Computed values

With HSE06 hybrid DFT, we obtain for V_P near the Al2O3/InP(001) interface with In termination (interface 1, upper (001) surface of InP, cation-terminated, adjoining Al2O3: site 2.0 Å within InP, bonded to 4 In) (remark: one site in one model; a metastable level; this method missed its lab check) a defect transition level (+3/+2) above EV of InP of 0.58 eV, a (+3/+2) charge transition level below the CBM of InP of 0.74 eV, a (+3/+2) charge transition level above the VBM of amorphous Al2O3 of 2.31 eV and a conduction band minimum of amorphous Al2O3 minus the (+3/+2) charge transition level of 3.13 eV.

With HSE06 hybrid DFT, we obtain for Ga vacancy point defect near the junction of InP(001) and In0.5Ga0.5As lattice-coherent with it in the plane (2.3 Å deep in In0.5Ga0.5As, measured from interface 1, 4-fold coordinated by As) (remark: one site in one model; one charge is only metastable; the defect moves or rebonds away from this site; not converged with the cell's size; this method missed its lab check) a defect transition level (+2/+1) above EV of InP of -0.08 eV, a (+2/+1) charge transition level below the CBM of InP of 1.40 eV, a defect transition level (+1/0) above EV of In0.5Ga0.5As of 0.67 eV, a (+1/0) charge transition level below the CBM of In0.5Ga0.5As of -0.15 eV, a defect transition level (+1/0) above EV of InP of 1.13 eV and a (+1/0) charge transition level below the CBM of InP of 0.19 eV.

With r2SCAN meta-GGA, we obtain for interstitial H near the interface of HfO2 on In-terminated InP(001) (6.2 Å into the InP from interface 2, the lower cation-terminated (001) face of InP against HfO2, bonded to 1 P at charge +1, bonded to 1 In at charge -1) (remark: one site in one model; a metastable level in HSE06; its depth differs with its charge; the same calculation in HSE06 missed its lab check) a defect transition level (0/-1) above EV of InP of 0.68 eV.